[r2SCAN+SOC] Y3Se2SF3 (R32): ΔE_f = -3.23 eV/atom